Compound	Case	Functional	Minimum O-Cl distance [Å]	θ_Cl-O-Cl [degrees]
gaseous Cl2O⁻	doublet, much stretched, anion of: dichlorine monoxide	ωB97X-D3(BJ)	1.636	109